Q: What does HSE06 on r2SCAN+rVV10 geometries give for an anatase TiO$_2$/SnO$_2$ (001) superlattice (alternating 1 and 1 cation planes, zero stress) (remark: not checked against measurements)?
A: The energy relative to 0.5 anatase TiO2 + 0.5 rutile SnO2 is 224.4 meV per formula unit.

Q: What does r2SCAN+rVV10 give for the 6-cation-layer free-standing (10-10) slab of hexagonal wurtzite AlN (P63mc) (adsorbate-free (3 × 2) surface unit cell) (remark: not checked against measurements)?
A: The mean cation Bader charge in cation layer 1 (counted from the surface, mean of both faces) is 2.38 e, the mean cation Bader charge in cation layer 2 (counted from the surface, mean of both faces) is 2.41 e and the mean cation Bader charge in cation layer 3 (counted from the surface, mean of both faces) is 2.42 e.

Task: estimate the transition-state theory on CCSD(T)//PBE0-D3(BJ) result for the gas-phase reaction TaF4(NiPr2) → TaF4(NHiPr) + propene (remark: not checked against measurements).
Answer: log10 of the high-pressure rate constant in s⁻¹ (200 °C) -13.9, log10 of the high-pressure rate constant in s⁻¹ (300 °C) -9.0 and log10 of the high-pressure rate constant in s⁻¹ (400 °C) -5.6

Q: What does rev-vdW-DF2//r2SCAN+rVV10 give for the reaction O(g) → O(surface) on clean Cu(111) surface after uptake of 13.7 O atoms/nm² (in-plane supercell area: 0.66 nm2) (remark: r2SCAN+rVV10 missed its lab check; a rebuilt layer, which a real surface needn't reach)?
A: The mean reaction energy (from zero up to this coverage) is -4.55 eV.

Task: estimate the CCSD(T)//ωB97X-D3(BJ) result for gaseous ClCO (name: chloroformyl radical).
Answer: adiabatic ionization energy 8.32 eV

Task: estimate the HSE06 result for Sn on Si's site next to interstitial C in diamond cubic Si (Fd-3m) (in its lowest form at each charge).
Answer: lowest principal value of the elastic dipole (positive if it expands the crystal) (charge -1, Fermi level at the valence band top) 1.3 eV, middle principal value of the elastic dipole (positive if it expands the crystal) (charge -1, Fermi level at the valence band top) 9.6 eV and highest principal value of the elastic dipole (positive if it expands the crystal) (charge -1, Fermi level at the valence band top) 22.1 eV

Q: What does r2SCAN+rVV10 give for MoO2Cl2 adsorbed on a full inhibitor layer of benzotriazole (bound by benzotriazole → C6H5N3*; 2.0 per nm²) on bare molybdenum(110) (1.54 nm² periodic slab model)?
A: The shortest distance from the molecule's O to the surface's Mo is 2.09 Å, the shortest distance from the molecule's Mo to an inhibitor's N is 2.09 Å, the height of the precursor's Mo above the undisturbed layer's top heavy atom is 0.7 Å and the net Bader charge of the adsorbed molecule is -1.02 e.

Task: estimate the ωB97M-V/C-PCM//B3LYP-D4 result for the aqueous oxidation of the Si-Si bond of SiH2(OH)-Si(SiH3)2GeH3 (a cluster model of SiGe) by peracetic acid (with 3 extra water molecules treated explicitly, 1 mol L⁻¹ etchant, oxidation via a multistep mechanism) (remark: this method missed its lab check; the change with temperature is unreliable).
Answer: log10 of the Eyring rate per bond in s⁻¹ (80 °C, 1 mol/L of etchant) -3.6